Computed values

Mg₃Cd₃Se₅Te (space group P3m1) by vdW-DF2 => formation energy -0.98 eV per atom
HgZn₂SSe₂ (space group Imm2) by PET-OMat-S+D3(BJ) (machine-learned potential) => formation energy -0.52 eV per atom
Sc₂Si (scandium silicide) (space group P3̄m1) by HSE06+D3(BJ) => formation energy -0.20 eV per atom
Ti4Pt4Ge3Si (space group Pmm2) by r²SCAN+rVV10 (remark: doubtful: it includes the strain energy of another functional's geometry) => formation energy -0.99 eV per atom
Mg₂CdC₃N₆ (space group C2/m) by AM05 (remark: doubtful: it includes the strain energy of another functional's geometry) => formation energy -0.36 eV per atom
Sn₂PbSi₅ (tin lead silicide) (space group P4̄2m) by GGA-PBEsol => formation energy 0.22 eV per atom
NaIrTe2 (space group R3m) by PET-MAD-S 1.6 (machine-learned potential) => formation energy -0.54 eV per atom
AlSe (space group R-3m) by RPA@r²SCAN => formation energy -0.92 eV per atom
Ti₄Zr₃VGe₄ (titanium zirconium vanadium germanide) (space group I4̄2m) by PET-MAD-S 1.6 (machine-learned potential) => formation energy -0.51 eV per atom
In4Al2NSb5 (space group Pm) by rev-vdW-DF2 => formation energy 0.01 eV per atom
Pb4CdTeSe4 (space group I4/m) by r²SCAN => formation energy -0.62 eV per atom
Ag₂ZnSnS₂Te₂ (space group Fmm2) by HSE => formation energy -0.36 eV per atom